First-principles data

Within hybrid DFT (HSE06), Cr_Pt (next to 6 Se) in Pt4S4Se3Te (space group P3m1, trigonal) (1 out of 12) is found to have a total magnetization of the cell of 2.634 μB and a largest atomic spin magnetic moment of 3.106 μB.

P_O in Ba2RuInO6 (space group Fm-3m, cubic) (1 out of 18) was studied in r2SCAN+D3(BJ) (remark: not the ground state), where its total magnetization of the cell equals 8 μB and its largest atomic spin magnetic moment equals 1.734 μB.

Tl_Pb in Pb2FeNbO6 (space group I4/mmm, tetragonal) (1 out of 6) was studied in BEEF-vdW (remark: not the ground state; doubtful), where its total magnetization of the cell equals 13.04 μB.

Within DFT (PBEsol), Ca substituting for Lu in Lu2MnSe4 (space group I41/amd) (1 in 8) is found to have a total magnetization of the cell of 19 μB and a largest atomic spin magnetic moment of 4.155 μB.

Within r2SCAN+D3(BJ), neutral V_Ga (site 2 of 4) in In4Ga4Se7Te (space group P1, triclinic) (32-atom supercell) is found to have a total magnetization of the cell of 0.991 μB and a largest atomic spin magnetic moment of 0.124 μB.

Within DFT (r2SCAN), Cr substituting for Pd (site 1 of 2) in Pd3NiSe4 (space group P42/m) (1 in 12) is found to have a total magnetization of the cell of 4.001 μB and a largest atomic spin magnetic moment of 3.609 μB.

Li_In in indium nitride (InN) (space group F-43m, cubic) (1 out of 27) was studied in DFT-LDA (remark: doubtful), where its total magnetization of the cell equals 0.232 μB and its largest atomic spin magnetic moment equals 0.037 μB.

Within r2SCAN+rVV10, neutral V_F in SrCuF4 (space group I4/mcm, tetragonal) (24-atom supercell) is found to have a total magnetization of the cell of 3 μB and a largest atomic spin magnetic moment of 0.760 μB.